compound, case, method, remark, result
4H-SiC, "H_i–P_C, 4H polytype, charge 0, Cs symmetry, atom: the defect's H, with 3 Si as neighbours", r2SCAN meta-GGA, -, "single-atom (Einstein) wavenumber (stiffest axis, with all other atoms held) 1992 cm-1; single-atom (Einstein) wavenumber (middle axis, with all other atoms held) 1425 cm-1; single-atom (Einstein) wavenumber (softest axis, with all other atoms held) 1313 cm-1"
the reaction Zr(N(CH3)2)(Cp)* → Zr(N(CH3)2)* + (Cp)* on Si-terminated ZrSi2(021) (axes c < a < b), -, harmonic transition-state theory on rev-vdW-DF2, "this method missed its lab check on barriers; the barrier may be too low, as DFT didn't follow the whole path; a much lower path may exist", "log10 of the forward rate constant in s⁻¹ (200 °C) -4.0; log10 of the forward rate constant in s⁻¹ (300 °C) -0.7; log10 of the forward rate constant in s⁻¹ (400 °C) 1.6; log10 of the backward rate constant in s⁻¹ (300 °C, per site at unit coverages) 6.6"